Computed values

Task: estimate the r2SCAN+rVV10 result for polar orthorhombic (Pca21) Hf0.25Zr0.75O2 with Ga on 6.25% of the cation sites and compensating vacancies on 1.56% of the O sites (stress-free, one quasi-random Zr23Hf7Ga2O63 cell, single domain, axis 1 the long one and 3 along the polarization as counted from fluorite) (remark: not checked against measurements).
Answer: elastic constant C44 73 GPa, elastic constant C55 63 GPa and elastic constant C66 102 GPa

Task: estimate the DFT-r2SCAN result for Pca2₁ Hf0.75Zr0.25O2 with 12.5% Ga on cation sites, compensated by vacancies on 3.12% of O sites (stress-free, one Hf21Zr7Ga4O62 SQS, monodomain, 1 = long axis, 3 = polarization direction with fluorite as the nonpolar reference) (remark: not checked against measurements; the polar phase is strongly distorted).
Answer: elastic constant C44 71 GPa, elastic constant C55 52 GPa and elastic constant C66 82 GPa

Q: What does DFT-PBEsol give for La,H-codoped polar orthorhombic HfO2 (Pca2₁) with La on 3.12% of cation sites and H on 1.56% of anion sites (stress-free, one Hf31LaO63H SQS, monodomain, 1 = long axis, 3 = polarization direction with fluorite as the nonpolar reference) (remark: not checked against measurements)?
A: The elastic constant C44 is 90 GPa, the elastic constant C55 is 88 GPa and the elastic constant C66 is 126 GPa.

Q: What does r2SCAN+rVV10 give for polar orthorhombic (Pca21) Hf0.5Zr0.5O2 with Ba on 6.25% of the cation sites and compensating vacancies on 3.12% of the O sites ((111) film at 0% biaxial strain, one quasi-random Hf15Zr15Ba2O62 cell, single domain, axis 1 the long one and 3 along the polarization as counted from fluorite) (remark: not checked against measurements)?
A: The elastic constant C44 is 87 GPa, the elastic constant C55 is 81 GPa and the elastic constant C66 is 106 GPa.

Q: What does DFT-PBEsol give for polar orthorhombic (Pca21) ZrO2 with Mg on 6.25% of the cation sites and Mo on 6.25% of the cation sites (stress-free, one quasi-random Zr28Mg2Mo2O64 cell, single domain, axis 1 the long one and 3 along the polarization as counted from fluorite) (remark: not checked against measurements)?
A: The elastic constant C44 is 74 GPa, the elastic constant C55 is 71 GPa and the elastic constant C66 is 104 GPa.

Task: estimate the DFT-r2SCAN result for Y- and Mo-codoped o-HfO2 (Pca2₁), Y at 12.5% and Mo at 6.25% of the cation sublattice (stress-free, one Hf26Y4Mo2O64 SQS, monodomain, 1 = long axis, 3 = polarization direction with fluorite as the nonpolar reference) (remark: not checked against measurements).
Answer: elastic constant C44 84 GPa, elastic constant C55 68 GPa and elastic constant C66 109 GPa

Q: What does DFT-r2SCAN give for Sn-alloyed polar Pca2₁ ZrO2 with Sn on 6.25% of cation sites (single-domain (001) epitaxial film at 0% in-plane biaxial strain, single Zr30Sn2O64 SQS, 1 ∥ long axis, 3 ∥ polarization defined relative to the fluorite phase) (remark: not checked against measurements)?
A: The elastic constant C44 is 85 GPa, the elastic constant C55 is 73 GPa and the elastic constant C66 is 115 GPa.

Task: estimate the DFT (LDA) result for polar orthorhombic (Pca21) Hf0.5Zr0.5O2 with Mg on 3.12% of the cation sites and Ta on 6.25% of the cation sites (stress-free, one quasi-random Zr15Hf14Ta2MgO64 cell, single domain, axis 1 the long one and 3 along the polarization as counted from fluorite) (remark: not checked against measurements).
Answer: elastic constant C44 89 GPa, elastic constant C55 94 GPa and elastic constant C66 132 GPa

Task: estimate the DFT-PBEsol result for polar orthorhombic (Pca21) HfO2 with N on 3.12% of the anion sites and compensating vacancies on 1.56% of the O sites ((001) film at 0% biaxial strain, Hf32O61N2 cell, single domain, axis 1 the long one and 3 along the polarization as counted from fluorite) (remark: not checked against measurements).
Answer: elastic constant C44 86 GPa, elastic constant C55 88 GPa and elastic constant C66 123 GPa

Task: estimate the DFT-HSE06 result for polar orthorhombic (space group No. 29) Hf0.5Zr0.5O2 co-substituted with Gd (6.25% of cation sites) and Ti (3.12% of cation sites) plus compensating O-site vacancies (1.56% of O sites) (stress-free, one Zr15Hf14Gd2TiO63 SQS, monodomain, 1 = long axis, 3 = polarization direction with fluorite as the nonpolar reference) (remark: not checked against measurements).
Answer: elastic constant C44 81 GPa, elastic constant C55 51 GPa and elastic constant C66 109 GPa

Task: estimate the DFT-r2SCAN result for polar orthorhombic (Pca21) Hf0.5Zr0.5O2 with Pr on 6.25% of the cation sites and compensating vacancies on 1.56% of the O sites (stress-free, one quasi-random Hf15Zr15Pr2O63 cell, single domain, axis 1 the long one and 3 along the polarization as counted from fluorite) (remark: not checked against measurements).
Answer: elastic constant C44 85 GPa, elastic constant C55 75 GPa and elastic constant C66 110 GPa

Q: What does r2SCAN+rVV10 give for polar orthorhombic (Pca21) ZrO2 with Ba on 3.12% of the cation sites and Mo on 3.12% of the cation sites (stress-free, one quasi-random Zr30BaMoO64 cell, single domain, axis 1 the long one and 3 along the polarization as counted from fluorite) (remark: not checked against measurements)?
A: The elastic constant C44 is 80 GPa, the elastic constant C55 is 76 GPa and the elastic constant C66 is 111 GPa.

Q: What does DFT-HSE06 give for Y,F-codoped polar orthorhombic Hf0.5Zr0.5O2 (Pca2₁) with Y on 3.12% of cation sites and F on 1.56% of anion sites (stress-free, one Zr16Hf15YO63F SQS, monodomain, 1 = long axis, 3 = polarization direction with fluorite as the nonpolar reference) (remark: not checked against measurements)?
A: The elastic constant C44 is 93 GPa, the elastic constant C55 is 85 GPa and the elastic constant C66 is 125 GPa.

Q: What does r2SCAN+rVV10 give for Pca2₁ HfO2 with 3.12% Be on cation sites, compensated by vacancies on 1.56% of O sites (single-domain (111) epitaxial film at -2% in-plane biaxial strain, single Hf31BeO63 SQS, 1 ∥ long axis, 3 ∥ polarization defined relative to the fluorite phase) (remark: not checked against measurements)?
A: The elastic constant C44 is 97 GPa, the elastic constant C55 is 105 GPa and the elastic constant C66 is 140 GPa.

Q: What does DFT (LDA) give for polar orthorhombic (Pca21) Hf0.5Zr0.5O2 with Si on 3.12% of the cation sites and Ce on 3.12% of the cation sites (stress-free, one quasi-random Hf15Zr15SiCeO64 cell, single domain, axis 1 the long one and 3 along the polarization as counted from fluorite) (remark: not checked against measurements)?
A: The elastic constant C44 is 88 GPa, the elastic constant C55 is 92 GPa and the elastic constant C66 is 127 GPa.

Q: What does DFT-r2SCAN give for Si- and Ce-codoped o-ZrO2 (Pca2₁), Si at 3.12% and Ce at 3.12% of the cation sublattice (stress-free, one Zr30SiCeO64 SQS, monodomain, 1 = long axis, 3 = polarization direction with fluorite as the nonpolar reference) (remark: not checked against measurements)?
A: The elastic constant C44 is 74 GPa, the elastic constant C55 is 62 GPa and the elastic constant C66 is 101 GPa.

Q: What does DFT-PBEsol give for Pca2₁ ZrO2 with 6.25% Nd on cation sites, compensated by vacancies on 1.56% of O sites (single-domain (111) epitaxial film at +2% in-plane biaxial strain, single Zr30Nd2O63 SQS, 1 ∥ long axis, 3 ∥ polarization defined relative to the fluorite phase) (remark: not checked against measurements)?
A: The elastic constant C44 is 69 GPa, the elastic constant C55 is 50 GPa and the elastic constant C66 is 81 GPa.

Task: estimate the r2SCAN+rVV10 result for Sr- and W-codoped o-HfO2 (Pca2₁), Sr at 6.25% and W at 6.25% of the cation sublattice (stress-free, one Hf28Sr2W2O64 SQS, monodomain, 1 = long axis, 3 = polarization direction with fluorite as the nonpolar reference) (remark: not checked against measurements).
Answer: elastic constant C44 89 GPa, elastic constant C55 85 GPa and elastic constant C66 122 GPa